Simulation summary

SrScIn [P6_3/mmc] | r²SCAN | reflectivity (450 nm) 44 % | reflectivity (550 nm) 51 % | reflectivity (633 nm) 57 % | reflectivity (650 nm) 56 %
V4GaSnC2 [P-6m2] | r²SCAN | principal EFG component Vzz at the C site 0.12 ×10²¹ V/m² | asymmetry parameter η of the C EFG tensor 0.06
CoNi5Ga2 [Pbam] | r²SCAN | partial DOS of Co 3d states at EF per eV and Co atom 0.70 | partial DOS of Ni 3d states at EF per eV and Ni atom 0.59 | partial DOS of Ga 4s states at EF per eV and Ga atom 0.11 | partial DOS of Ga 4p states at EF per eV and Ga atom 0.15
Sc4Bi2SbAs [P2/m] | r²SCAN+rVV10 | principal EFG component Vzz at the Sb site -0.34 ×10²¹ V/m² | asymmetry parameter η of the Sb EFG tensor 0.34 | magnitude of CQ(Sb) 4.49 MHz | highest zero-field quadrupole resonance frequency of the Sb nuclei 1.32 MHz | principal EFG component Vzz at the As site 0.52 ×10²¹ V/m² | asymmetry parameter η of the As EFG tensor 0.76